Q: What does HISS give for Sr2PdAg(010) surface [P21/m] (4.6-Å-thick slab) (remark: doubtful)?
A: The average DOS within approximately ±0.2 eV of the Fermi level is 0.565 states/eV per atom.